SnTiPtSe6 (space group R3) by r²SCAN+D3(BJ) → frequency of the highest optical mode at Γ in the computed cell 248.6 1/cm
As2 Ga4 N1 Sb1 (space group I-4, #82) by PBEsol → C44 54.83 GPa, polycrystalline Poisson's ratio ν (Hill average) 0.271, empirically estimated Vickers hardness 6.458 GPa, longitudinal sound velocity v_l (polycrystalline) 4.872 km/s, isotropic aggregate V_S 2.733 km/s, Θ_D (elastic) 331.1 K
Mg3 Nb2 O8 (space group R-3m, #166), on the lattice of Mg3V2O8 by PBEsol → ε_s 8.9
Hf2 Si1 (space group I4/mcm, #140), +1.2% biaxial strain in the (001) plane by HSE06 → density of states N(E) averaged over approximately E_F ± 0.2 eV 0.332 states/eV per atom, total energy per atom referenced to zero strain 5.082 meV per atom, average of the two in-plane principal stresses (tension taken as positive) 3.605 GPa
YLuOs4Si4 (space group Cmmm) by PET-OMAD-S (machine-learned potential) → isotropic aggregate V_S 2.550 km/s, Θ_D (elastic) 335.0 K
S6 Sn2 Ti1 (space group P-31m, #162) by HSE06+D3(BJ) → K_0 44 GPa
MoAs (space group P-6m2), -1% uniaxial strain along [0001] by SevenNet-0 (machine-learned potential) → atomic volume 16.4 Å3/atom
Ni2 Pd1 Pt1 V2 (space group Pmm2, #25) by RPA@r²SCAN → ΔH_f -0.36 eV/atom